Simulation summary

crystal  space group  system  method  remark  result
zinc-blende GeSi  F-43m  Au on Si's site, ordered model, charge -1, no free-carrier scattering  r2SCAN + T-matrix and Boltzmann transport  this method missed its lab check on dopants that give free carriers; rough, as its electronic state depends on the k-points; the real, disordered material conducts heat much less well; sensitive to a small gap between the defect's levels  threshold defect concentration (lowering the lattice thermal conductivity at 300 K by 10%) 3.6e+17 cm⁻³; threshold defect concentration (lowering the lattice thermal conductivity at 300 K by 50%) 1.1e+19 cm⁻³
dinickel silicide (Ni2Si)  Pnma  (101) face, outer planes as cut: Si/Ni/Ni/Ni at depths of 0.0/0.2/0.3/0.7 Å, axes: 5.0 × 3.7 × 7.0 Å  r2SCAN+rVV10//rev-vdW-DF2  not checked against measurements  surface energy (at mid-range chemical potentials) 2.4 J/m2
an O vacancy holding two H in amorphous Ga-Zn oxide (Ga:Zn = 1:1)  -  -  DD-PBE0  a learned potential made the glass; not checked against measurements  standard deviation over sites of the lowest single-hop barrier (charge 0, H moves among the metals) 0.61 eV; standard deviation over sites of the lowest single-hop barrier (charge 0, from two H on metals to H2) 0.33 eV; standard deviation over sites of the lowest single-hop barrier (charge 0, from two H on metals to one H on metal and a hydroxyl) 0.22 eV
F⁻-mediated splitting of SiH(GeH3)F-GeH3 (SiGe model cluster) at its Si–Ge bond under aqueous conditions  -  3 added explicit waters, c(etchant) = 1 mol/L, along the associative path  r2SCAN-D4/SMD//B3LYP-D4  this method missed its lab check; no saddle was found, so a constrained structure stands in for it; in ωB97M-V/SMD it lies below a neighboring minimum, so is no barrier from that side  Gibbs energy of the first transition state relative to the separated reactants (Si-F forms, 25 °C) 30.3 kJ/mol